DFT results

Within r²SCAN+rVV10, the etch step (*O)2HfF2 + HCl(g) → (*O)HfClF2···*OH (HCl adding across the Hf-O back bond; once the site has reacted with 1 HF; Hf in place of the reacting Si atom; the site also has a dative bond to *OH) on α-cristobalite SiO2(101) with 4.9 single silanols per nm² (1.63 nm² cell) is found to have a Hf-Cl distance at the transition state (a bond that the reaction forms) of 2.74 Å, a O-H distance at the transition state (a bond that the reaction forms) of 1.38 Å, a scissile Cl–H bond length in the transition structure of 1.44 Å and a transition-state imaginary frequency ν‡ (lower limit) of 368 cm-1.
Within r²SCAN+rVV10, the reaction HfCp2Cl2 → HfC10H10Cl* + Cl* (HfCp2Cl2 = dichlorobis(cyclopentadienyl)hafnium) on a-Ta2O5 (4.7 OH/nm²) (simulation cell cross-section 1.27 nm²) (remark: one patch of a glass that a learned potential made; the slab has a lower form) is found to have a dTS(Hf–Cl) of the bond cleaved in the reaction of 2.52 Å and a lower bound on ν_imag of the transition state of 27 cm-1.
The etch step *Hf + *NH2 + HCl(g) + H2O(g) → *Hf-Cl + H2O(g) + NH3(g) (HCl turning NH2 into NH3, with H2O as the proton's relay) on aminated monoclinic HfO2(001), with 3.8 bridging NH2 and 3.8 bridging OH per nm² (1.06 nm² cell) was studied in r²SCAN+rVV10 (remark: the surface is metastable, as it has a lower form), where its hafnium-chlorine distance in the transition-state geometry, for the bond that forms equals 3.09 Å, its oxygen-hydrogen distance in the transition-state geometry, for the bond that forms equals 1.37 Å, its nitrogen-hydrogen distance in the transition-state geometry, for the bond that forms equals 1.93 Å, its r(Cl-H) at the TS, bond broken equals 1.43 Å, its r(O-H) at the TS, bond broken equals 0.99 Å and its N-Hf interatomic distance at the saddle point, shorter of two bonds the reaction breaks equals 2.24 Å.
The reaction HfCl4 → HfCl3* + Cl* on clean cobalt (0001) surface (simulation cell cross-section 0.84 nm²) was studied in r²SCAN+rVV10, where its dTS(Hf–Cl) of the bond cleaved in the reaction equals 2.64 Å, its lower bound on ν_imag of the transition state equals 41 cm-1 and its zero-point correction to the TS energy referenced to the separated reactants equals 0.00 eV.
The reaction HfCl3* → HfCl2* + Cl* (further dissociation; following HfCl4 → HfCl3* + Cl*; the grafted Hf is bonded to three O of the surface) on clean (101) facet of anatase TiO2 (periodic surface cell, 1.16 nm²) was studied in r²SCAN+rVV10, where its d(Hf–Cl) at the TS (bond cleaved) equals 3.07 Å and its lower bound on the magnitude of the imaginary frequency at the transition state equals 48 cm-1.